Simulation summary

Calculations on a Zn atom (bonded to 5 O; 3.61 Å from the defect) at an O vacancy holding one H (charge +1; as H on metal; the missing O was bonded to 2 In, 1 Ga and 1 Zn; nearest metals Ga at 1.8 Å, In at 2.2 Å, In at 2.6 Å, Zn at 3.6 Å and Zn at 3.7 Å) in amorphous InGaZnO4 of low density (5.53 g/cm³) with HSE06 on r2SCAN geometries (remark: such values missed their lab check; a learned potential made the glass; includes a lasting rearrangement of the glass) yield a quadrupole coupling C_Q of ⁶⁷Zn of -18.9 MHz.